We ran r2SCAN on a FeCo2Ni3Pt3(013) slab (Imm2) and found that its E_surf is 1.95 J m-2.